Simulation summary

Pd6LuNaO8 (space group Pm-3), neutral Pd-site vacancy, 32-atom host supercell by DFT (PBEsol) => calculated energy of the lowest unoccupied state relative to the highest occupied state 0.000 eV
SnGe3O8 (space group C2/m) by HSE06 hybrid DFT => a 8.942 Å, lattice parameter b 5.904 Å, c-axis length 4.509 Å